barium aluminum niobate (Ba$_{2}$AlNbO$_{6}$) (Fm$\bar{3}$m) / HSE06 hybrid DFT (remark: doubtful) / electron band mass 0.96 mₑ
ordered Sc$_{0.375}$Ga$_{0.125}$Al$_{0.5}$N (Cm), +1% biaxial strain in the (010) plane / DFT (PBEsol) / electron band mass 0.34 mₑ